DFT results

* PbSe₂SiTe, nanosheet: r2SCAN near-Fermi-level density of states (DOS, window half-width ≈ 0.2 eV) 0.267 states/eV per atom
* CdMg₃S₄ (#215), -4.5% (111) biaxial strain: LDA average electron effective mass 0.23 m_e
* CoFeNi₂ (#25), -3% (001) biaxial strain: PBEsol unit-cell parameter a 3.377 Å, b lattice parameter 3.386 Å, cell length c 7.200 Å, density 9.364 g/cm3, mean nearest-neighbour (NN) spacing 2.391 Å, minimum first-shell distance around Co 2.391 Å
* LuYSc2O6 (P4/mmm): PBEsol calculated energy gap 2.47 eV